r2SCAN shifted to the HSE06 gap run on RbP2IO8 (space group C2/m, No. 12) finished: direct absorption onset at α = 1 μm⁻¹ = 3.95 eV, calculated absorption onset energy minus bandgap = 0.26 eV, direct absorption onset at α = 10 μm⁻¹ = 3.95 eV, direct absorption coefficient at 589 nm = 0.00 per μm, theoretical maximum power conversion efficiency of a 0.5 μm thick solar cell from direct absorption = 0.0 %
DFT-r2SCAN run on KAg2Hg2F7 (space group Imm2, No. 44) finished: average electron effective mass = 0.52 m_0
DFT-r2SCAN run on Ti6Ir5Cu (space group Cmmm, No. 65) finished: ⟨V_Bader⟩(Ti) = 9.2 Å³, ⟨V_Bader⟩(Ir) = 21.5 Å³, ⟨V_Bader⟩(Cu) = 14.2 Å³
r2SCAN+rVV10 run on Cs2PoBr6 (space group Fm-3m, No. 225) finished: energy offset between the first and second valence bands = 0.08 eV
DFT-r2SCAN run on Fe2Pd9Zn (space group P4/mmm, No. 123) finished: plasma frequency = 4.50 eV, v_F,rms = 3.88 ×10⁵ m/s, ρ_0 × λ = 12.2 ×10⁻¹⁶ Ω m², ħω_p,min = 4.28 eV, largest principal plasma frequency = 4.61 eV, resistivity scaling figure of merit ρλ for the best axis = 11.4 ×10⁻¹⁶ Ω m²
r2SCAN+rVV10 run on Ba2GeBi5 (space group I4mm) finished: Ba 5d contribution to N(E_F) in states per eV per Ba atom = 0.43, Ge 4s contribution to N(E_F) in states per eV per Ge atom = 0.047, Ge 4p contribution to N(E_F) in states per eV per Ge atom = 0.41, Bi 6s contribution to N(E_F) in states per eV per Bi atom = 0.058, Bi 6p contribution to N(E_F) in states per eV per Bi atom = 0.67
DFT-r2SCAN run on BiMgO2F (space group P4mm, No. 99) finished: average Bader charge of Bi = 1.93 e, average Bader charge of Mg = 1.76 e, average Bader charge of O = -1.40 e, average Bader charge of F = -0.90 e
DFT-r2SCAN run on Ca3Ga2Al4 (space group C2/m, No. 12) finished: average Bader charge of Ca = 1.33 e, average Bader charge of Ga = -1.80 e, average Bader charge of Al = -0.10 e
DFT-r2SCAN run on A-site-ordered perovskite NaCu3V4O12 finished: K_0 = 238 GPa
DFT-r2SCAN run on InAsO4 (space group I4_1/amd, No. 141) finished: DOS effective mass m_d* of the conduction band = 0.26 m_0, effective density of states at the conduction band edge at room temperature = 3.3e+18 per cm³, energy separation to the next conduction band = 2.83 eV, hole effective mass = 4.3 m_0, density-of-states mass m_d* for holes = 6.1 m_0, effective density of states in the valence band at room temperature = 3.7e+20 per cm³
DFT-r2SCAN run on CaRu2GeSi (space group I4mm) finished: electric field gradient V_zz at Si = 3.80 ×10²¹ V/m², Si-site field-gradient asymmetry parameter = 0.00
DFT-r2SCAN run on Fe3B2 (space group Immm, No. 71) finished: calculated E_g = 0.00 eV